First-principles data

Ta₆PdAu in P4/mmm, no. 123 / PET-OMAD-S (machine-learned potential) / formation energy: -0.1 eV per atom
Zr₆SiSb₂ in P6̄2m, no. 189 / DFT (LDA) (remark: doubtful: it includes the strain energy of another functional's geometry) / formation energy: -0.8 eV per atom
In₃AsSb₂ in P3̄m1, no. 164, P3m1 configuration, 17% heteroatomic pairs / hybrid DFT (HSE06) (remark: doubtful: it includes the strain energy of another functional's geometry) / formation energy: 0.0 eV per atom
Hf2TiSnTe6S2 in P2/m / TM (remark: doubtful: it includes the strain energy of another functional's geometry) / formation energy: -0.8 eV per atom
MnB₂ (manganese diboride) in Pmmn, no. 59 / RPA@PBEsol (remark: doubtful: it includes the strain energy of another functional's geometry) / formation energy: -0.3 eV per atom [experiment: MnB2 (hexagonal, P6/mmm): formation enthalpy -94.1 kJ/mol (298.15 K)]
Hf₄C₃O in R3̄m, no. 166 / SevenNet-0 (machine-learned potential) / formation energy: -1.4 eV per atom
PdFe4Co4Ni in P4mm / DFT-PBEsol / formation energy: 0.0 eV per atom
V₅RhAl₂ in P4̄m2, no. 115 / DFT-PBEsol / formation energy: -0.3 eV per atom
ordered Li₀.₅Na₀.₅BiSe₂ in P2/m, no. 10 / DFT (LDA) (remark: doubtful: it includes the strain energy of another functional's geometry) / formation energy: -0.7 eV per atom
Ag₂Ir₅ in I4/mmm, no. 139 / PET-OMat-S (machine-learned potential) / formation energy: 0.1 eV per atom
Ir2Bi5O12 in C2/m / DFT (LDA) (remark: doubtful: it includes the strain energy of another functional's geometry) / formation energy: -1.4 eV per atom
CrAs₂ (chromium diarsenide) in Cmc2₁, no. 36 / DFT-PBEsol / formation energy: -0.1 eV per atom